First-principles data

## ScAuTe2 [R-3m, rhombohedral]
DFT (r2SCAN) results
min. optical phonon freq. at Γ (imag. as negative): 46.00 cm^-1

## IrRuSi2 [Pmn2_1, orthorhombic]
DFT (LDA) results
density of states within about 0.2 eV of the Fermi energy: 0.328 states/eV per atom

## MgGeP2 [I-42d], +0.75% shear strain between [100] and [001]
DFT (r2SCAN) results
min. optical phonon freq. at Γ (imag. as negative): 114.8 cm^-1

## Y3GaSe2 [Immm, orthorhombic], biaxial ε∥ = +1%, (001) plane
hybrid DFT (HSE06) results
density of states within about 0.2 eV of the Fermi energy: 0.165 states/eV per atom
strain energy: 2.044 meV per atom
average in-plane stress (tensile positive): 1.340 GPa

## Ta4Nb2C5N [Cm, monoclinic]
DFT (r2SCAN) results
average distance from N to its 6 nearest neighbors: 2.265 Å
average distance from C to its 6 nearest neighbors: 2.261 Å

## BaPtCu4 [P-6m2, hexagonal]
PET-OMAD-S (machine-learned potential) results
mean atomic volume: 16.8 Å³ per atom

## V2MoN3 [R32, rhombohedral]
RPA@r²SCAN results
E_form: -0.92 eV atom⁻¹

## SrPt4In [F-43m]
DFT-PBEsol results
min. optical phonon freq. at Γ (imag. as negative): 46.02 cm^-1
electron-phonon coupling parameter: 0.335
300 K electron mean free path: 7.222 nm

## TiS2 (titanium(IV) sulfide) [P4_2/mnm, tetragonal]
HISS results
min. optical phonon freq. at Γ (imag. as negative): 48.65 cm^-1

## CsIBr6 [R-3m, rhombohedral]
SevenNet-l3i5 (machine-learned potential) results
isotropic shear modulus μ (Hill approximation): 3.03 GPa
E_Hill: 7.94 GPa
elastic stiffness coefficient c11: 7.95 GPa
elastic stiffness coefficient c12: 4.57 GPa
elastic stiffness coefficient c13: 5.73 GPa
elastic stiffness coefficient c33: 21.37 GPa

## SrY3Zn2 [P4/mmm, tetragonal]
DFT (r2SCAN) results
mass per unit volume: 4.646 g/cm3
mean distance to the closest neighbouring atom: 3.169 Å
lattice parameter along the a axis: 3.617 Å
lattice parameter c: 13.25 Å
avg. 1NN shell distance (Y site): 3.215 Å

## Pb2Si3 [C2/m, monoclinic], in the Sn2Si3 lattice
DFT (r2SCAN) results
density of states within about 0.2 eV of the Fermi energy: 0.076 states/eV per atom

## Pb2F2ClBr [P4mm, tetragonal]
PET-MAD-S 1.6 (machine-learned potential) results
remark: without LO-TO splitting
highest-frequency Γ mode without LO–TO splitting: 280 cm^-1

## Ti2NiAg [Fm-3m], on the lattice of Sc2NiAg
hybrid DFT (HSE06) results
total magnetic moment per atom: 0.80 μ_B/atom

## VCrNi8 [P4/m]
hybrid DFT (HSE06) results
mean atomic volume: 10.6 Å³ per atom

## Ti2NbGeSi5 [C2, monoclinic]
PET-MAD-S 1.6 (machine-learned potential) results
E_form: -0.49 eV atom⁻¹